DFT results

CoCuAl (F4̄3m) by r2SCAN → computed bandgap 0.0 eV
Ca₃TeO₆ (R3̄) by HSE06 → computed bandgap 5.5 eV
Y₆WO₁₂ (R3̄), pressure: 4 GPa by r2SCAN → computed bandgap 3.4 eV
Ga₆NP₅ (P3m1), -0.5% equibiaxial strain in (0001) by HSE06 → computed bandgap 0.4 eV
HfNbW2Si2 (Amm2) by HSE06 → computed bandgap 0.0 eV
MgCd5Se6 (R3) by HSE06 → computed bandgap 1.9 eV
AuNiO₂ (C2/c), using the AgNiO₂ cell parameters by PBEsol → computed bandgap 0.0 eV
PtNi3 (I4/mmm), spins alternating (100) planes by SCAN+rVV10 → computed bandgap 0.0 eV
Cs₂Cu₂Cd₂Se₃S (Cm) by M06-SX → computed bandgap 3.0 eV
TlBr2I (P63/mmc) by HSE06 → computed bandgap 2.8 eV
TiCo3Al5 (Imm2) by OFR2 → computed bandgap 0.0 eV
CrSn₂ (P6₂22), -0.75% equibiaxial strain in (0001) by HSE06 → computed bandgap 0.0 eV